Calculated properties

amorphous InGaZnO4 of low density (4.75 g/cm³), Ga atom (neighbours O at 1.82, 1.83 and 1.91 Å; nearest metal Zn at 2.96 Å; 1.91 Å from the defect) with the most spin in its sphere at an O vacancy (charge +1; the missing O was bonded to 1 In, 2 Ga and 1 Zn; nearest metals Ga at 1.9 Å, Ga at 2.1 Å, In at 2.3 Å, Zn at 2.5 Å and Ga at 2.9 Å) by LAK on r2SCAN geometries (remark: a learned potential made the glass; this form is never the stable one in HSE06) -> net s spin on the atom (in its PAW sphere) 0.122 electrons, net p spin on the atom (in its PAW sphere) 0.099 electrons, net d spin on the atom (in its PAW sphere) 0.002 electrons